With PBEsol on r2SCAN+rVV10 geometries, we obtain for the short-circuited Mo(110)/Pca2_1-Hf₀.₅Zr₀.₅O₂(001)/Mo(110) heterostructure (8 cation planes thick, ordered alloy, bcc Mo strained to fit the film, abrupt single-domain model, polarization counted from cubic fluorite, polarized from bottom to top, with one added H atom between cation planes 7 and 8 from the bottom, one per 79 Å², neutral cell) (remark: not checked against measurements) a formation energy of the added H (relative to H2 at 0 K, uncorrected) of 0.05 eV.

Calculations on interstitial gold diffusion in Mo₃Si (space group Pm3̄n, No. 223) with optB86b-vdW on r2SCAN geometries (remark: not checked against measurements) yield a migration barrier (in all three dimensions) of 1.44 eV and a solution energy at the highest saddle (against bulk Au) of 8.43 eV.

Calculations on the elementary step AlHCl* + * → AlH* + Cl* on Ni₂Al₃(101̄1) with Al termination with RPBE//rev-vdW-DF2 (remark: this method puts whole depositions too far uphill) yield a reaction energy (each species adsorbed separately) of -0.19 eV.

Calculations on the Ni-doped Σ9 (221)[11̄0] symmetric tilt grain boundary in bcc Mo (substituting for Mo, 1.12 solute atoms per nm²) with PBEsol + Landauer transport (remark: the same calculation in r2SCAN missed its lab check on pure metals' clean boundaries; may not be converged) yield a specific resistance added to the clean boundary's of -0.041 fΩ m², a specific resistance of 0.805 fΩ m², a mean electron reflection probability of 49.9 % and a Landauer conductance per area of 0.6201 ×10¹⁵ S/m².

Calculations on a near-interface Ge dangling bond with three Ge back-bonds at HfO₂/Ge(001) (0.7 Å into the Ge from interface 2, the lower (001) face of Ge against HfO2, total charge 0, reaction: among the atoms of Ge• + HCl, a step that breaks Ge-Ge, Hf-O and O-H and forms Ge-H and Hf-Cl) with r2SCAN (remark: one path at one site in one model; the start was held apart, and is no minimum; the end is hardly a minimum; the products have a lower arrangement; not checked against measurements) yield a reaction energy (final less initial state) of 1.90 eV.

With r2SCAN, we obtain for an additional H atom in a-W₂C (in one cell, at the most stable site, with nearby atoms W 1.88, W 1.93, W 2.00 Å away, without zero-point energy) (remark: not checked against measurements; a learned potential made the glass) a solution energy at the most stable site (per atom, from H2 gas) of 0.01 eV.

With RPBE on rescaled r2SCAN geometries, we obtain for interstitial S in Ni2Si (space group Pnma) (another low site, S next to 5 Ni and 2 Si, 1.54 Å from the nearest ideal Si site) (remark: not checked against measurements; the small cell strains the interstitial, raising its energy) a relative energy (above r2SCAN's most stable site, which has S next to 4 Ni and 2 Si; without zero-point energy) of 0.11 eV.

Calculations on a Si atom (bonded to H and 2 N, and to O and Ru of the surface) of intact adsorbed SiH2(NMe2)2 on Ru(0001), with a quarter layer of O in hcp hollows (2×2) (coverage 0.99 per nm²) with RPBE ΔSCF on r2SCAN+rVV10 geometries (remark: its lab check passed, but had no case like this; at best metastable, as a reacted form is lower; a bond of the surface opens) yield a core-level Si 2p3/2 binding energy (from the Fermi level, calibrated to one measured line) of 100.44 eV.